Calculated properties

With r2SCAN with HSE06 band edges, we obtain for Co on Mg's site in MgZn3Se4 (P-43m) (an ordered alloy, in the growth that favours it most, with chemical potentials relative to the elements of -0.13 eV for Co and -2.42 eV for Mg) (remark: not checked against measurements) a defect formation energy of the 0 charge state for E$_F$ at the valence band edge of -0.03 eV, a defect formation energy of the -1 charge state for E$_F$ at the valence band edge of 2.46 eV and a defect formation energy E^f for a mid-gap Fermi level of -0.03 eV. With r2SCAN+rVV10 with HSE06 band edges, we obtain for the point defect $\mathrm{Cl_{i}}$ in monoclinic Bi1 Sb1 Te3 (P2/m, monoclinic) (atomically ordered alloy, growth limit most favourable to defect formation, chlorine chemical potential of -1.47 eV measured from the element) (remark: an unsure finite-size correction; a lower state may be missing; not converged with the cell's size; not checked against measurements) a defect formation energy of the +1 charge state for E$_F$ at the valence band edge of 1.50 eV, a defect formation energy of the -1 charge state for E$_F$ at the valence band edge of 1.94 eV and a defect formation energy E^f for a mid-gap Fermi level of 1.64 eV. Calculations on the point defect $\mathrm{Co_{Sc}}$ in bixbyite Sc$_2$O$_3$ (Wyckoff 8a site with 6 O neighbours, mean distance 2.12 Å, chemical potentials set to the elemental phases) with HSE06 hybrid DFT (remark: a hybrid suits this metal reservoir poorly; not checked against measurements) yield a defect formation energy of the -1 charge state for E$_F$ at the valence band edge of 8.77 eV and a defect formation energy of the -2 charge state for E$_F$ at the valence band edge of 14.28 eV. With HSE06 hybrid DFT, we obtain for the point defect $\mathrm{P_{Y}}$ in rhombohedral YOF (each chemical potential set to the energy per atom of the pure element) (remark: a hybrid suits this metal reservoir poorly; not checked against measurements) a defect formation energy of the -2 charge state for E$_F$ at the valence band edge of 17.08 eV. Calculations on the point defect $\mathrm{Pd_{i}}$ in inverse spinel Zn$_2$SnO$_4$ (P4$_1$22, tetragonal) (dopant-favourable growth limit, μ_Pd − μ_Pd(elemental) = 0 eV) with r2SCAN with HSE06 band edges (remark: a lower state may be missing; an unsure finite-size correction; not checked against measurements) yield a defect formation energy of the +4 charge state for E$_F$ at the valence band edge of -2.83 eV and a defect formation energy of the +3 charge state for E$_F$ at the valence band edge of -2.03 eV. Calculations on the point defect $\mathrm{Li_{Ga}}$ in monoclinic gallium aluminum nitride (GaAl$_7$N$_8$) (Cm, monoclinic) (ordered compound, μ$_i$ set to the pure elements) with HSE06 hybrid DFT (remark: not checked against measurements) yield a defect formation energy of the -2 charge state for E$_F$ at the valence band edge of 7.45 eV. Calculations on Pt on Li's site in ferroelectric LiTaO3 (R3c) (in the growth that favours it most, with chemical potentials relative to the elements of 0 eV for Pt and -3.31 eV for Li) with r2SCAN with HSE06 band edges (remark: an unsure finite-size correction; not checked against measurements) yield a defect formation energy of the +6 charge state for E$_F$ at the valence band edge of -8.58 eV, a defect formation energy of the +5 charge state for E$_F$ at the valence band edge of -8.13 eV and a defect formation energy of the +4 charge state for E$_F$ at the valence band edge of -7.53 eV. With r2SCAN with HSE06 band edges, we obtain for the point defect $\mathrm{Co_{i}}$ in hafnium zirconium oxide (HfZrO$_4$) (P2$_1$, monoclinic) (atomically ordered alloy, growth limit most favourable to defect formation, cobalt chemical potential of 0 eV measured from the element) (remark: a lower state may be missing; not checked against measurements) a defect formation energy of the -3 charge state for E$_F$ at the valence band edge of 18.50 eV and a defect formation energy E^f for a mid-gap Fermi level of 2.80 eV. With r2SCAN with HSE06 band edges + a polaron self-interaction correction, we obtain for the point defect $\mathrm{Bi_{Cd}}$ in zinc-blende CdS (F-43m, cubic) (at the chemical-potential limit giving the lowest formation energy, Δμ(Bi) = 0 eV, Δμ(Cd) = -0.91 eV (elemental references)) (remark: not checked against measurements) a defect formation energy of the 0 charge state for E$_F$ at the valence band edge of 1.34 eV. Calculations on the point defect $\mathrm{Li_{Mo}}$ in 3R-MoS$_2$ (at the chemical-potential limit giving the lowest formation energy, Δμ(Li) = -2.27 eV, Δμ(Mo) = -2.97 eV (elemental references)) with r2SCAN+rVV10 with HSE06 band edges (remark: the defect may not keep this charge in a larger cell; an unsure finite-size correction; not checked against measurements) yield a defect formation energy of the -4 charge state for E$_F$ at the valence band edge of 8.18 eV. With r2SCAN with HSE06 band edges, we obtain for Pt on Ti's site in tetragonal BaTiO3 (P4mm) (in the growth that favours it most, with chemical potentials relative to the elements of -0.12 eV for Pt and -8.43 eV for Ti) (remark: the perfect host is probably unstable at 0 K; not converged with the cell's size; not checked against measurements) a defect formation energy of the +3 charge state for E$_F$ at the valence band edge of -2.13 eV. Calculations on Li on Hf's site in HfO2 (Pca21) (with the pure elements as reservoirs) with HSE06 hybrid DFT (remark: a hybrid suits this metal reservoir poorly; not checked against measurements) yield a defect formation energy of the +3 charge state for E$_F$ at the valence band edge of 8.45 eV. Calculations on the point defect $\mathrm{W_{i}}$ in α-MoTe$_2$ (dopant-favourable growth limit, μ_W − μ_W(elemental) = 0 eV) with r2SCAN+rVV10 with HSE06 band edges (remark: not converged with the cell's size; a lower state may be missing; not checked against measurements) yield a defect formation energy of the -1 charge state for E$_F$ at the valence band edge of 4.20 eV. With r2SCAN with HSE06 band edges, we obtain for Cr on Al's site in luzonite Ga3AlAs4 (P-43m) (an ordered alloy, in the growth that favours it most, with chemical potentials relative to the elements of -0.75 eV for Cr and -1.21 eV for Al) (remark: not checked against measurements) a defect formation energy of the +1 charge state for E$_F$ at the valence band edge of 0.99 eV, a defect formation energy of the 0 charge state for E$_F$ at the valence band edge of 1.41 eV, a defect formation energy of the -1 charge state for E$_F$ at the valence band edge of 2.37 eV, a defect formation energy of the -2 charge state for E$_F$ at the valence band edge of 3.95 eV and a defect formation energy E^f for a mid-gap Fermi level of 1.41 eV. With r2SCAN with HSE06 band edges, we obtain for the point defect $\mathrm{Ti_{i}}$ in orthorhombic C1 N4 Si2 (Aea2, orthorhombic) (μ_Ti = -3.99 eV referenced to elemental Ti) (remark: a lower state may be missing; the host itself is unstable; the chemical potentials are unsure; an unsure finite-size correction; not checked against measurements) a defect formation energy of the +4 charge state for E$_F$ at the valence band edge of -0.21 eV, a defect formation energy of the +3 charge state for E$_F$ at the valence band edge of -0.67 eV, a defect formation energy of the +2 charge state for E$_F$ at the valence band edge of -0.06 eV, a defect formation energy of the -3 charge state for E$_F$ at the valence band edge of 18.18 eV and a defect formation energy of the -4 charge state for E$_F$ at the valence band edge of 24.34 eV. Calculations on the point defect $\mathrm{Ag_{i}}$ in α-AlF$_3$ (R-3c, rhombohedral) (each chemical potential set to the energy per atom of the pure element) with HSE06 hybrid DFT (remark: a lower state may be missing; the guest may have taken a host atom's site; not checked against measurements) yield a defect formation energy of the -1 charge state for E$_F$ at the valence band edge of 15.20 eV.